diamond cubic Si, niobium interstitial (Nb_i), charge 0, spin 1/2, about C3v symmetry, nucleus: Si with 4 Si at 2.32 to 2.48 Å and 1 Nb at 2.46 Å, 2.46 Å from the atom with the most spin, mean of 3 alike; hybrid DFT (HSE06) (remark: sensitive to the k-mesh; rough, as it's sensitive to the k-mesh; the isotropic part lacks core polarization); isotropic hyperfine interaction with the ²⁹Si nucleus 11.7 MHz; anisotropic part b of the silicon-29 hyperfine interaction (where A∥ = a + 2b) -0.53 MHz